First-principles data

At the r2SCAN level, Na3BiO4 (P2/c) shows a shear modulus of 45.1 GPa, a Young's modulus of 111 GPa, a Poisson ratio of 0.23, a density of 5.48 g/cm³, a hydrostatic bulk modulus of 68.1 GPa and a universal anisotropy index of 0.27.
At the r2SCAN level, Sc2FeGe2 (C2/m) shows a shear modulus of 64.9 GPa, a Young's modulus of 161 GPa, a Poisson ratio of 0.24, a density of 5.53 g/cm³, a hydrostatic bulk modulus of 102 GPa and a universal anisotropy index of 0.07.